[r2SCAN+rVV10] bare InP(110), In atom (in C2H6In; bonded to 2 C, and to 2 P of the surface) of the adsorbed product of the step InMe3 → InMe2* + Me*, coverage 0.68 per nm² (remark: the product may have lower forms): length of the shortest indium–carbon bond = 2.16 angstrom, longest In–C bond length = 2.17 angstrom, closest In–P contact distance to the surface = 2.67 angstrom, longest In–P(surf) bond length = 2.83 angstrom, Δz above the uppermost heavy atom of the adsorbate-free surface = 1.6 angstrom
[rev-vdW-DF2//r2SCAN+rVV10] ZrCl4/α-cristobalite SiO2(101) with 4.9 OCH3 nm⁻², 0.61 intact molecules per nm² (remark: not checked against measurements; distant slab atoms move, so it may depend on the cell's size): adsorbate binding energy Eb (more negative = stronger binding) = -0.75 eV
[HSE06 ΔSCF on r2SCAN geometries] C-type Y2O3, Ge-on-Y substitution adjacent to a H interstitial defect (Ge_Y–H_i), charge 0, on the Y site with 6 O at 2.28 Å, atom: Ge with 3 O at 1.89 to 2.00 Å, part of the defect (remark: such values missed their lab check): Ge 2p core-level shift with respect to Ge_Y in the +1 charge state = -1.45 eV
[DFT-PBEsol] amorphous InGaZnO4 with a surface OH density of 6.9 nm⁻², band of the symmetric C-H stretch of CH3 bonded to Ga (one mode per cell) at the reacting site after the step O-GaMe2* + H2O → O-GaMe(OH)* + CH4 (earlier: GaMe3 binds at O-H and loses Me as CH4), cell area 1.2 nm² (remark: such values missed their lab check in r2SCAN+rVV10; one small patch, and a learned potential made the glass; the product may have lower forms): harmonic normal-mode frequency = 2971 cm⁻¹
[r2SCAN on HSE06 geometries] beta-Si3N4 (space group P63/m), C on Si's site next to Hf on Si's site, charge -3, spin 1/2, about C1 symmetry, nucleus: N with 1 C at 1.38 Å, 1 Si at 1.70 Å and 1 Hf at 2.03 Å, 1.38 Å from the atom with the most spin (remark: in a test radical the isotropic part was over 25% off the all-electron value): isotropic ¹⁴N hfcc = 1.50 MHz, ¹⁴N anisotropic hyperfine constant b (A∥ = a + 2b) = 4.41 MHz
[LAK on r2SCAN geometries] InAlP2 (P-4m2) doped with silicon to 6.8×10²⁰ cm⁻³ (6.25% of the aluminum sites), ordered alloy, neutral dopants in a periodic supercell, undoped r2SCAN lattice parameters, without SOC (remark: the same calculation in HSE06 missed its lab check): theoretical band-gap change ΔEg for jellium electron doping of the pure host to the same carrier concentration = 0.001 eV
[PBEsol on r2SCAN geometries] additional iridium atom in the amorphous Nb2O5 matrix, charge state +1, EF at midgap, averaged over the lowest-energy site of each cell (remark: not checked against measurements; a learned potential made the glass; the glass settled further in some cells): incorporation energy with respect to bulk Ir = 1.63 eV, solution energy referenced to the isolated Ir atom = -6.75 eV
[r2SCAN+rVV10] SiH2I2 adsorbed on bare bixbyite In2O3(111), coverage 0.56 per nm², reacted: split into SiH2I (on O) and I (on In), 1 I-Si bond opened (remark: not checked against measurements; other products may be lower): adsorption energy of the reacted state relative to the gas-phase molecule (negative if exothermic) = -3.82 eV
[DFT-PBEsol] Al (space group #225), randomly placed Zn atoms on Al sites, defect-to-lattice-site ratio 5.8:100: ρ = 3.01 g/cm³, volume change relative to the perfect crystal with the same number of lattice sites (uncertainty at least 0.5 percentage points) = -0.7 %
[DFT-PBEsol] sinoite (Si2N2O), Mo diffusing interstitially, path: the lowest for long-range travel along one line, charge +2 (remark: a rival form or path lies close; the supercell may bias an open shell's anisotropy; not checked against measurements): slope of migration energy vs. tensile biaxial strain in the (001) plane = -4 meV/%, dE_m/dε (uniaxial stress ∥ [100], tensile ε > 0) = -4 meV/%
[rev-vdW-DF2] dissociation of adsorbed AlCl2 into AlCl* and Cl* on Al-terminated ZrAl3(110) (D0₂₃ structure) (remark: this method puts whole depositions too far uphill): reaction energy relative to isolated adsorbed species, without coadsorbate interactions = 0.10 eV
[harmonic transition-state theory on RPBE//rev-vdW-DF2] elementary step CH3CH(CH3)O* → CH3CHCH3* + O* at the N/Ti-terminated (100) surface of TiN: 200 °C forward rate constant, log10(k/s⁻¹) = -1.4, 300 °C forward rate constant, log10(k/s⁻¹) = 1.4, 400 °C forward rate constant, log10(k/s⁻¹) = 3.4, lg(k_rev/s⁻¹) at 300 °C, site-normalised, unit coverages = 3.7
[PBEsol at r2SCAN's lattice] wurtzite GaN (space group #186), Ca-on-Ga substitution adjacent to a Si-on-Ga substitution (Ca_Ga–Si_Ga), charge state 0, C1 symmetry: average distance between the defect Si atom and 2 neighboring N atoms = 1.755 angstrom
[r2SCAN+rVV10//rev-vdW-DF2] CH3NCHC(CH2)OH on the Ni/Si-terminated NiSi(010) surface (b < a < c setting) (remark: the same calculation in rev-vdW-DF2 missed its lab check): adsorption energy ΔE_ads (exothermic negative) = -3.23 eV, formation energy referenced to gas-phase CH4, H2O, NH3 and H2 = 3.34 eV
[r2SCAN+rVV10] bare Ru(0001), loss peak (mostly the symmetric stretch of H bonded to Ru and Si) in the infrared difference spectrum (after less before, reacting groups only, field normal to the surface, 20 cm-1 line width) of the step SiH2Cl* → SiH2* + Cl* (earlier: SiH2Cl2 dissociates at its bond to Cl), 1.0 nm² cell (remark: not checked against measurements; two H had left the Si atom beforehand, which the equation doesn't show; the product may have lower forms): magnitude of the negative IR difference peak per cell, as the intensity of one line of equal height = 15 km/mol
[HSE06 ΔSCF on r2SCAN geometries] amorphous Ga-Zn oxide (Ga:Zn = 1:2), hydroxyl's O at interstitial H (charge +1) (remark: a learned potential made the glass; without the cell's charged background, about 0.2 eV higher per unit of positive charge; most sites include a lasting rearrangement of the glass): mean O 1s core-level binding-energy shift over the 9 sites bonded to 3 Zn (relative to the O mean in the defect-free film) = 1.47 eV
[harmonic transition-state theory on rev-vdW-DF2] SiH3Cl* → SiH3* + Cl* on F-precovered, Si-terminated tetragonal MoSi2(112) (16.9 F/nm²), surface cell area 1.24 nm² (remark: this method missed its lab check on clean surfaces' barriers; the layer has a lower arrangement that the search missed; the surface itself rearranges; may include a further rebuilding of the surface): log10 of the reactive sticking probability at 300 °C, assuming no blocking by the layer = -26.7
[RPBE//rev-vdW-DF2] CH3N(C)CHCH(O)N(CH2)CH3/Co(0001) (remark: the same calculation in rev-vdW-DF2 missed its lab check): formation energy referenced to gas-phase CH4, NH3, H2O and H2 = 10.86 eV
[RPBE-D3//r2SCAN+rVV10] HBr adsorbed on hydroxylated α-Al2O3(1-102), with 4.1 terminal OH and 4.1 bridging OH per nm², coverage 0.82 per nm², intact (remark: not checked against measurements; at best metastable, as a reacted form is lower in r2SCAN+rVV10): adsorbate binding energy Eb (more negative = stronger binding) = -0.31 eV
[PBE0-D3(BJ)/SMD//B3LYP-D4] aqueous reaction HF + [SiF3(OAl(OH)3)]⁻ → SiF4 + [Al(OH)4]⁻, undissociated solutes at 1 mol L⁻¹ in pure water, no explicit solvent molecules (remark: checked against only a few measurements; the continuum hydrates HF too weakly; continuum solvation is poor at so high a charge): change in Gibbs energy on reaction at 25 °C = 31.1 kJ/mol
[DFT (r2SCAN)] O diffusion along the Σ11 (332)[1-10] symmetric tilt grain boundary in bcc Mo (remark: this method missed its lab check): energy change on segregation from the lowest-energy site in bulk Mo (negative if energetically favourable) = -2.60 eV
[ωB97M-V//ωB97X-D3(BJ)] the gas-phase ion-pair formation e⁻ + Ru(NMe2)2 → Ru(NMe2)⁻ + NMe2⁺ (rearranged) + e⁻ (remark: not checked against measurements; spin-contaminated): thermochemical threshold Eth(0 K) = 7.86 eV
[r2SCAN+rVV10] a shorted capacitor of wurtzite AlN (0001) between HfN(110) electrodes, 8 cation planes thick, rock-salt HfN strained to fit the film, abrupt single-domain model (remark: not checked against measurements): out-of-plane zero-field polarization of the structure at the film center, relative to the layered hexagonal phase = 131.8 μC/cm², electric flux density at the center of the film = 129.1 μC/cm², through-thickness strain in the middle of the film relative to bulk strained to the same in-plane lattice = -0.3 %, mean bulk cation–anion polar displacement along the out-of-plane direction = 0.59 angstrom
[r2SCAN+rVV10] shorted FeCAP made of (001)-oriented Pca21 Hf0.5Zr0.5O2 and (100)-oriented, oxygen-terminated IrO2 electrodes, 8 cation planes thick, ordered alloy, rutile IrO2 strained to fit the film, abrupt single-domain model, polarization counted from cubic fluorite, with 1/2 O added for each outermost cation at its top interface, polarized toward the top interface (remark: not checked against measurements; an electrode reconstructed): normal component of the zero-field polarization for the geometry of the film's central layers, measured from centrosymmetric cubic fluorite = 61.0 μC/cm², electric flux density at the center of the film = 62.9 μC/cm², through-thickness strain in the middle of the film relative to bulk strained to the same in-plane lattice = -0.6 %
[hybrid DFT (HSE06)] 4H-SiC (space group P63mc), As on Si's site next to N on C's site, in its lowest form at each charge (remark: not checked against measurements): charge-state +1 relaxation volume, Fermi level pinned to the valence band edge = 2.9 Å3, trace of the relaxation volume tensor for q = +1, EF at the CBM = 3.3 Å3, rate of change of the formation energy with equibiaxial tensile strain in (001), charge +1, Fermi level at the top of the valence band = -154 meV/%, strain derivative of the defect formation energy for uniaxial stress along [100] (tensile strain positive), charge state +1, EF at the VBM, minimum over defect orientations = -95 meV/%, maximum strain derivative of the defect formation energy over orientations, uniaxial tension along [100], charge state +1, Fermi level at the VBM = 7 meV/%
[DFT (r2SCAN)] zinc-blende GaAs (space group #216), Be-on-Ga substitution adjacent to a Sn-on-Ga substitution (Be_Ga–Sn_Ga), defect charge of 0: As Bader charge (one atom, 1.4 Å from the defect center) = -0.86 e, average partial charge from Bader analysis of 2 arsenic atoms 3.0 Å away from the defect center = -0.91 e, average partial charge from Bader analysis of 2 arsenic atoms 3.3 Å away from the defect center = -0.67 e, As Bader charge (one atom, 4.1 Å from the defect center) = -0.91 e, average partial charge from Bader analysis of 2 gallium atoms 4.4 Å away from the defect center = 0.66 e, As Bader charge (one atom, 4.4 Å from the defect center) = -0.67 e
[RPBE on rescaled r2SCAN geometries] Re (space group #194), free-standing 0.45 nm thick (0001) film, 2-layer slab (remark: not checked against measurements): energy ΔE above the bulk crystalline phase (T = 0 K) = 0.997 eV/atom, surface excess energy based on nominal area at 0 K = 2.38 J/m2
[ωB97M-V//ωB97X-D3(BJ)] gas-phase reaction Hf(CH3)2Cp2 + Si(OH)3(Si(OH)3) → Hf(Si(OH)3)(CH3)Cp2 + Si(OH)3(CH3), second reactant: a molecular model of an oxygen vacancy, which is an Si-Si bond; surface modeled: silica (remark: another of the model's groups binds in the highest saddle, which may lie too low): Eckart tunneling correction factor for the highest transition state at 100 °C = 1, Eckart tunneling correction factor for the highest transition state at 200 °C = 1, Eckart tunneling correction factor for the highest transition state at 300 °C = 1, Eckart tunneling correction factor for the highest transition state at 400 °C = 1
[RPBE//rev-vdW-DF2] reaction Ni(dmap)2* → Ni(dmap)* + dmap* on Al/Ni-terminated NiAl(110) precovered with 1.8 dmap per nm², 1.64 nm² cell, dmap: 1-dimethylamino-2-propoxide (remark: the layer rearranges into a higher form than its reference, and a lower one may exist; the search may have missed a lower arrangement of the layer; any barrier to entering the layer is left out; DFT didn't follow the whole path): transition-state energy referenced to the vapor-phase reactant = 2.40 eV
[rev-vdW-DF2 on r2SCAN+rVV10 geometries] amorphous phase of HfSiO4, reaction Hf-O + CH3OH → Hf-OCH3 + H-O of one molecule with one Hf-O bond, one representative bond, d(Hf–O) = 2.02 Å, forming ∠Hf–O–Hf = 113° and 147°, attacked Hf bound to 6 O, leaving O to 3 Hf (remark: barely checked against measurements; a learned potential made the glass; other bonds change too; probably about 0.2 eV too low, to judge by coupled cluster on molecules; the search is unsure in glasses with a metal; includes the molecule's move from another atom, where it may react more easily; the attacked bond doesn't fully break): barrier height from the molecule's lowest-energy configuration adjacent to the bond = 0.78 eV
[ωB97M-V//r2SCAN+rVV10] F-covered monoclinic HfO2(-111), 18.3 F atoms/nm², etch step *HfF4 + *O + HF(g) + HF(g) → *HfF4-F + *O-H + HF(g) (HF splitting its H-F bond over HfF4 and O, with a second HF as the proton's relay), site with one Hf atom initially bonded to three O (1.96, 1.98, 2.22 Å) and four F (2.01, 2.05, 2.14, 2.34 Å), 1.31 nm² surface cell (remark: not checked against measurements; the surface is metastable, as it has a lower form): coadsorption energy of the two molecules before reaction (negative = bound) = -1.23 eV, reaction energy ΔE = E(separated products) − E(separated reactants) = 0.58 eV
[RPBE on rescaled r2SCAN geometries] Ni2Si (space group #62), He trapped at a vacancy of Si, nearest neighbors of He: 10 Ni (remark: not checked against measurements): vacancy trapping energy of interstitial helium neglecting zero-point energy (positive when trapping is favorable) = 2.47 eV, energy released when the vacancy captures an interstitial He atom (positive if exothermic, with r²SCAN zero-point correction) = 2.52 eV